Simulation summary

At the DFT (LDA) level, monoclinic Y2C3N6 (space group C2/m) (remark: doubtful: it includes the strain energy of another functional's geometry) shows a ΔE_f of -1.00 eV atom⁻¹.
At the r2SCAN-L level, tetragonal ordered Zr0.5Ti0.5TaSi (space group P4mm) shows a ΔE_f of -0.56 eV atom⁻¹.